compound  space group  case  method  remark  result
tetragonal Cs$_{3}$RbPd$_{2}$H$_{8}$  #81  -  DFT (r2SCAN)  doubtful  reciprocal of the direction-averaged inverse hole effective mass 8.324 m_0
tetragonal Ag$_{2}$HgGeS$_{4}$  #82  -  DFT (r2SCAN)  doubtful  reciprocal of the direction-averaged inverse hole effective mass 0.847 m_0
monoclinic ZnCd$_{2}$C$_{3}$N$_{6}$  #12  -  MS-B86bl  doubtful  reciprocal of the direction-averaged inverse hole effective mass 0.893 m_0
InGaAl₂P₂Sb₂  P2  -  DFT-PBEsol  doubtful: the gap is so narrow that the bands may be inverted  reciprocal of the direction-averaged inverse hole effective mass 0.171 m_0
orthorhombic Fr$_{2}$CaTe$_{2}$  #72  -  DFT (r2SCAN)  -  reciprocal of the direction-averaged inverse hole effective mass 1.082 m_0
monoclinic Sn$_{5}$SiN$_{8}$  #6  -  DFT (r2SCAN)  doubtful  reciprocal of the direction-averaged inverse hole effective mass 1.633 m_0
rhombohedral Rb$_{3}$LuBr$_{6}$  #148  -  DFT-PBEsol  doubtful  reciprocal of the direction-averaged inverse hole effective mass 1.190 m_0
orthorhombic In$_{3}$Ga$_{2}$PAs$_{4}$  #44  -  DFT (r2SCAN)  -  reciprocal of the direction-averaged inverse hole effective mass 0.080 m_0
rubidium sodium calcium phosphide (RbNaCa₂P₂)  No. 99  -  DFT-PBEsol  -  reciprocal of the direction-averaged inverse hole effective mass 0.709 m_0
triclinic Sc$_{2}$TaNbO$_{8}$  #2  -  DFT-PBEsol  -  reciprocal of the direction-averaged inverse hole effective mass 2.897 m_0; arithmetic mean of the Voigt and Reuss shear moduli 98.47 GPa; E$_{Hill}$ 254.4 GPa; highest Γ-point phonon frequency of the simulation cell 836.8 cm⁻¹; Poisson's ratio (Voigt–Reuss–Hill average) 0.292; speed of sound (longitudinal, polycrystalline) 7.615 km s⁻¹
monoclinic K$_{4}$SnGeSe$_{2}$Te$_{2}$  #6  -  DFT (r2SCAN)  -  reciprocal of the direction-averaged inverse hole effective mass 0.445 m_0
Mg₃SSeTe  Imm2  -  DFT-PBEsol  doubtful  reciprocal of the direction-averaged inverse hole effective mass 0.706 m_0
KGaGeSe2S2  C2  -  PBEsol+D3(BJ)  -  reciprocal of the direction-averaged inverse hole effective mass 1.416 m_0; alloy formation enthalpy from the I-4 parent compounds KGaGeS$_{4}$ and KGaGeSe$_{4}$ -0.234 meV/atom
orthorhombic Al$_{2}$Ga$_{3}$N$_{3}$O$_{3}$  #25  -  DFT (LDA)  doubtful  reciprocal of the direction-averaged inverse hole effective mass 2.147 m_0
tetragonal rutile SnO$_{2}$  -  at 15 GPa  DFT-PBEsol  -  reciprocal of the direction-averaged inverse hole effective mass 1.304 m_0
hexagonal AgBeAs  #194  -  DFT (r2SCAN)  -  reciprocal of the direction-averaged inverse hole effective mass 0.360 m_0